{"compound": "layer of OH adsorbed on the molybdenum/silicon-terminated (110) face of tetragonal-phase MoSi₂", "system": "1.25 nm² of surface per periodic cell", "method": "rev-vdW-DF2", "remark": "not checked against measurements", "average formation energy per adsorbate at a coverage of 0.8 nm⁻², relative to gas-phase H₂O and H₂ [eV]": -0.86, "average formation energy per adsorbate at a coverage of 2.4 nm⁻², relative to gas-phase H₂O and H₂ [eV]": -0.76, "average formation energy per adsorbate at a coverage of 5.6 nm⁻², relative to gas-phase H₂O and H₂ [eV]": -0.78}
{"compound": "attack of HF₂⁻, accompanied by NH₄⁺, that cleaves the W–O bond of WO₂(OH)-OWO₂OH (a molecular model of WO₃) in water", "system": "with 3 extra waters treated explicitly, 1 mol L⁻¹ preassembled etchant, metal first coordinates the incoming group", "method": "ωB97M-V/SMD//B3LYP-D4", "remark": "this method missed its lab check; includes the metal's uptake of water; the metal may hold too few waters; forms with a further bridge, which can be much lower, were left out", "ΔG(separated reactants → product complex) at 25 °C [kJ/mol]": -25.2}
{"compound": "the gas-phase dissociative ionization e⁻ + Li(Me-amd) → Li + Me-amd⁺ (rearranged) + 2 e⁻", "system": "Me-amd: N,N'-dimethylacetamidinato", "method": "r2SCAN-D4//ωB97X-D3(BJ)", "remark": "not checked against measurements", "thermodynamic threshold energy at 0 K [eV]": 11.79}
{"compound": "gas-phase reaction GaH2Et → GaH2 + Et", "method": "PBE0-D3(BJ)", "remark": "not checked against measurements", "bond dissociation enthalpy at 298 K [kJ/mol]": 284.2, "reaction entropy at a temperature of 298 K and a pressure of 1 bar [J/(mol K)]": 167}
{"compound": "gas-phase dissociative electron attachment e⁻ + AlH(NHMe) → Al(NHMe) + H⁻", "method": "PBE0-D3(BJ)//ωB97X-D3(BJ)", "remark": "not checked against measurements", "thermodynamic threshold energy at 0 K [eV]": 1.24}
{"compound": "the gas-phase reaction Rh(hfac)(CO)2 → Rh(hfac)(CO) + CO", "system": "hfac: hexafluoroacetylacetonate", "method": "ωB97M(2)//PBE0-D3(BJ)", "remark": "not checked against measurements", "reaction enthalpy ΔrH at T = 298 K [kJ/mol]": 225.4}
{"compound": "OH⁻ formation by electron impact on gas-phase H₂O₂ (ion-pair channel, with OH⁺ as co-product)", "system": "parent molecule: hydrogen peroxide", "method": "PBE0-D3(BJ)//ωB97X-D3(BJ)", "remark": "not checked against measurements", "thermodynamic threshold energy at 0 K [eV]": 13.36}
{"compound": "sulfur solute at the Σ11[11̄0](113) symmetrical tilt grain boundary in face-centered cubic iridium", "system": "one impurity atom per 0.86 nm²", "method": "r²SCAN", "remark": "this method missed its lab check", "solute segregation energy to the lowest-energy site from a substitutional site in bulk Ir (negative if bound) [eV]": -0.90}